Calculations on alpha-Na3PS4 with r2SCANh (remark: the highest of several in any direction) yield a νLO(Γ) of 574 1/cm. Calculations on zircon-type LuVO4 (I41/amd) with HSE06+D3 (remark: the highest of several in any direction) yield a νLO(Γ) of 1011 1/cm. Calculations on Ca(OH)2 (P-3m1) with r2SCAN+rVV10 (remark: the highest of several in any direction) yield a νLO(Γ) of 3774 1/cm. With revPBE, we obtain for rock-salt TiN (remark: the same as its TO mode, since it is a metal in this method) a νLO(Γ) of 493 1/cm. Calculations on CrBr3 (R-3, No. 148) with BLYP (remark: it relaxed far from the starting structure; the highest of several in any direction) yield a νLO(Γ) of 278 1/cm. Calculations on orthorhombic Al2W3O12 with HSEsol (remark: the highest of several in any direction) yield a νLO(Γ) of 1089 1/cm. With DFT (LDA), we obtain for SbSeI (Pnma, No. 62) (remark: the highest of several in any direction) a νLO(Γ) of 211 1/cm. Calculations on Cs2SnI6 (Fm-3m) with r2SCAN+D4 (remark: the highest of several) yield a νLO(Γ) of 175 1/cm. Calculations on beta-Ag2MoO4 with r2SCAN0 (remark: the highest of several) yield a νLO(Γ) of 919 1/cm. With DFT-PBEsol, we obtain for perovskite KMgF3 (remark: the highest of several) a νLO(Γ) of 552 1/cm. Calculations on zircon-type NdVO4 with HSE06+D3 (remark: the highest of several in any direction) yield a νLO(Γ) of 993 1/cm. Calculations on powellite (CaMoO4) with r2SCAN+rVV10 (remark: the highest of several in any direction) yield a νLO(Γ) of 920 1/cm. With revPBE, we obtain for CuCrO2 (R-3m, No. 166) (remark: the highest of several in any direction) a νLO(Γ) of 678 1/cm. Calculations on ordered chalcopyrite ZnSnP2 with PBE0 (remark: the highest of several in any direction) yield a νLO(Γ) of 371 1/cm. Calculations on spinel ZnCo2O4 with B3LYP (remark: the highest of several) yield a νLO(Γ) of 720 1/cm. With revPBE, we obtain for zircon-type HoPO4 (remark: the highest of several in any direction) a νLO(Γ) of 1124 1/cm. Experimentally, YbTe (Fm-3m) has a zone-centre LO phonon of 145 cm⁻¹ (IR). With revTPSS, we obtain for rock-salt YbTe (remark: the same as its TO mode, since it is a metal in this method) a νLO(Γ) of 128 1/cm. With HSEsol, we obtain for monoclinic K3YF6 (remark: the highest of several in any direction) a νLO(Γ) of 478 1/cm. With r2SCAN+U, we obtain for layered LiCoO2 (R-3m, No. 166) (remark: the highest of several in any direction) a νLO(Γ) of 712 1/cm. With r2SCAN+D4, we obtain for LiV3O8 (P21/m, No. 11) (remark: the highest of several in any direction) a νLO(Γ) of 1069 1/cm. Calculations on scheelite SrWO4 (I41/a) with PBE+D3 (remark: the highest of several in any direction) yield a νLO(Γ) of 880 1/cm. Calculations on ErPO4 (I41/amd) with r2SCAN+D4 (remark: the highest of several in any direction) yield a νLO(Γ) of 1197 1/cm. With HSEsol, we obtain for Sc3CrO6 (R-3, No. 148) (remark: the highest of several in any direction) a νLO(Γ) of 764 1/cm. With PBE+D3, we obtain for α-Cr2O3 (remark: the highest of several in any direction) a νLO(Γ) of 661 1/cm. Calculations on rock-salt NbC with HSEsol (remark: the same as its TO mode, since it is a metal in this method) yield a νLO(Γ) of 562 1/cm. In experiments on AlN (P63mc), the zone-centre LO phonon is 916 cm⁻¹. With DFT-PBE, we obtain for 2H-AlN (remark: the highest of several in any direction) a νLO(Γ) of 882 1/cm. With r2SCAN+D4, we obtain for monazite-type LaVO4 (remark: the highest of several in any direction) a νLO(Γ) of 948 1/cm. When GaN (P63mc) is measured, the zone-centre LO phonon is 730 cm⁻¹. Calculations on wurtzite GaN (P63mc, No. 186) with r2SCAN+D4 (remark: the highest of several in any direction) yield a νLO(Γ) of 747 1/cm. Measurements on CdS (P63mc) find a zone-centre LO phonon of 305 cm⁻¹ (wurtzite, A1, approximate). Calculations on greenockite (CdS) with r2SCAN+rVV10 (remark: the highest of several in any direction) yield a νLO(Γ) of 300 1/cm. With DFT-HSE06, we obtain for Ag2WO4 (Pnn2, No. 34) (remark: the highest of several in any direction) a νLO(Γ) of 927 1/cm. With PBE0, we obtain for double perovskite Cs2NaFeCl6 (Fm-3m) (remark: the highest of several) a νLO(Γ) of 293 1/cm. Calculations on chalcopyrite CuGaS2 with r2SCAN+D3 (remark: the highest of several in any direction) yield a νLO(Γ) of 397 1/cm.